An O atom (bonded to 3 In and 1 Ga; 3.59 Å from the defect) at an O vacancy (charge 0; the missing O was bonded to 2 In and 1 Ga; nearest metals Ga at 1.7 Å, In at 2.0 Å, In at 2.5 Å, Zn at 2.9 Å and In at 3.0 Å) in non-crystalline InGaZnO4 formed by cooling at 270 kelvin per picosecond was studied in HSE06 on r2SCAN geometries (remark: such values missed their lab check; a learned potential made the glass), where its quadrupole coupling C_Q of ¹⁷O equals 1.29 MHz.